Calculated properties

- amorphous InGaZnO4 of low density (4.75 g/cm³), O atom (bonded to 1 In and 2 Ga; to 1 In, 1 Ga and 1 Zn without the defect; 1.76 Å from the defect) at an O vacancy (charge 0; the missing O was bonded to 2 In, 1 Ga and 1 Zn; nearest metals Ga at 2.0 Å, Zn at 2.5 Å, In at 2.6 Å, In at 2.9 Å and Zn at 3.3 Å): r2SCAN (remark: not checked against measurements; a learned potential made the glass; with the core hole its sign may differ) initial-state O 1s binding-energy shift (relative to its element's mean in the defect-free film) 0.26 eV, initial-state O 1s binding-energy shift (relative to the same atom without the defect) 0.01 eV
- a-SiO₂ with a surface OH coverage of 4.1 per nm², tris(acetylacetonato)ruthenium adsorbed on a full inhibitor layer of bis(dimethylamino)dimethylsilane (bound by SiMe2(NMe2)2 + H* → SiC4H12N* + C2H7N; 2.1 per nm²), less one molecule per cell,, 1.45 nm² surface unit cell: optB88-vdW//r2SCAN+rVV10 (remark: not checked against measurements; one patch of a glass that a learned potential made; the reference layer relaxed to a lower form; the slab has a lower form) molecular adsorption energy (negative if bound) -1.71 eV
- amorphous 1:2:1 indium-gallium-zinc oxide, H that isn't a hydroxyl's at interstitial H (charge 0; with a neutral H atom or a hole on O): HSE06 on r2SCAN geometries (remark: a learned potential made the glass; such forms are almost never the stable ones; some sites aren't minima in HSE06; some sites ionize in HSE06) isotropic ¹H hyperfine coupling (mean over 9 sites) 1072 MHz, isotropic ¹H hyperfine coupling (lowest of 9 sites) 850 MHz, isotropic ¹H hyperfine coupling (highest of 9 sites) 1263 MHz, scatter (1σ) of the isotropic ¹H hyperfine coupling (over 9 sites) 125 MHz
- thermal ALD of Mo on Mo(110) with Mo(EtCp)2H2 in the first half-cycle and N₂H₄ in the second, doses: 10 Pa for 2 s then 100 Pa for 10 s, with 5 s purges: a mean-field microkinetic model on rev-vdW-DF2 (worse than guessing on published processes) (remark: this model missed its lab check; the precursor already loosens a ligand as it lands; the model has no sink for the precursor's carbon, so any that stays limits growth; saturation is unsure, as dense layers rebuild the surface; no growth of Mo, with solid MoN favoured; that may be false, as this functional puts deposition too far uphill) net Mo growth per cycle (200 °C) 0.00 atoms/nm²